First-principles data

| Compound | Space group | System | Theory | Remark | Highest Γ-point phonon frequency [cm⁻¹] |
|---|---|---|---|---|---|
| ZrSiC2 | P63mc | - | PBEsol | without LO-TO splitting | 820 |
| HfRuIrAl | F-43m | +2% uniaxial strain along [111] | MACE-MPA-0 (machine-learned potential) | without LO-TO splitting | 290 |
| Nb2TiCN2 | I4/mmm | - | PBEsol | without LO-TO splitting | 721 |
| VRh3 | Pm-3m | +0.75% uniaxial strain along [111] | MACE-MPA-0 (machine-learned potential) | without LO-TO splitting | 203 |
| Cd2SiSeS3 | P1 | on the lattice of Hg2SiSeS3 | PBEsol | without LO-TO splitting | 504 |
| ordered chalcopyrite ZnSnP2 | - | - | PBEsol | without LO-TO splitting | 350 |
| HgP2 | C2/m | - | r2SCAN | without LO-TO splitting | 517 |
| Li2ScBO4 | I-4 | - | PBEsol | without LO-TO splitting | 828 |
| ordered ThNBr0.25Cl0.75 | I4mm | - | PBEsol | without LO-TO splitting | 659 |
| L1₂-ordered Pt3Ag | - | - | HISS | without LO-TO splitting | 209 |
| InSbTe4 | C2/m | - | PBEsol | without LO-TO splitting | 141 |
| ilmenite-type CdSnO3 | - | +1.5% uniaxial strain along [11-20] | r2SCAN | without LO-TO splitting | 618 |
| LaFeF6 | Fm-3m | -1.6% biaxial strain in the (110) plane | r2SCAN | without LO-TO splitting | 625 |
| Y3PdZn2 | P4/mmm | - | HSE06 | without LO-TO splitting | 171 |
| Mn2Sb | P4/nmm | - | PET-OMat-S (machine-learned potential) | not the ground state; without LO-TO splitting | 245 |
| LiBaSrO6I | R3 | - | r2SCAN | doubtful; without LO-TO splitting | 717 |
| Ti8Mo2NiPd | I4/mmm | - | PET-OMat-S (machine-learned potential) | without LO-TO splitting | 259 |
| AuSnSb2 | Cmmm | at 2 GPa | HSE06 | without LO-TO splitting | 142 |
| ordered Mg0.5Zn0.5S0.5Se0.5 | R3m | at 0.5 GPa | PBEsol | without LO-TO splitting | 384 |
| HfTiMnPt | P4mm | - | PET-OMat-S (machine-learned potential) | without LO-TO splitting | 299 |
| GeClI | Pnma | on the lattice of SnClI | r2SCAN+rVV10 | without LO-TO splitting | 304 |
| NiPtF6 | R-3 | -1.5% biaxial strain in the (10-10) plane | HSE06 | without LO-TO splitting | 645 |
| PtSSe | P3m1 | at 6 GPa | rVV10 | without LO-TO splitting | 318 |
| CsHF2 | R-3m | - | SevenNet-l3i5 (machine-learned potential) | without LO-TO splitting | 1220 |